crystal; symmetry; system; method; remark; result
ordered ZrSe0.75Te1.25; Pm, No. 6; -; MACE-MPA-0 (machine-learned potential); doubtful: it includes the strain energy of another functional's geometry; formation energy from the elements -1.06 eV per atom
Mg3Cd4S4Se3; P1, No. 1; point defect Te_S (next to 1 Cd and 3 Mg), 1 in 8; r²SCAN; -; substitution energy E_sub 1.13 eV
MnFe2Co8Ni; Cmm2; (010) surface, 5.2 Å film; HSE12; -; calculated bandgap 0.00 eV
SrGaAlSe4; P4/nbm, No. 125; (100) face, 11.5 Å film; HSE; -; calculated bandgap 3.08 eV